DFT results

1. TiAu$_{4}$ [I4/m], -1.5% uniaxial deformation along [100]: DFT-HSE06 volume per atom 16.8 A^3/atom